[DFT (r2SCAN)] tetragonal Nb5Te4 (I4/m): orbital-resolved DOS at E_F for Nb 4d (eV⁻¹ per Nb atom) = 0.86, orbital-resolved DOS at E_F for Te 5s (eV⁻¹ per Te atom) = 0.015, orbital-resolved DOS at E_F for Te 5p (eV⁻¹ per Te atom) = 0.12
[DFT (r2SCAN)] CaPt2GaGe (P4/nmm): orbital-resolved DOS at E_F for Ca 3d (eV⁻¹ per Ca atom) = 0.38, orbital-resolved DOS at E_F for Pt 5d (eV⁻¹ per Pt atom) = 0.26, orbital-resolved DOS at E_F for Ga 4s (eV⁻¹ per Ga atom) = 0.072, orbital-resolved DOS at E_F for Ga 4p (eV⁻¹ per Ga atom) = 0.40, orbital-resolved DOS at E_F for Ge 4s (eV⁻¹ per Ge atom) = 0.061, orbital-resolved DOS at E_F for Ge 4p (eV⁻¹ per Ge atom) = 0.41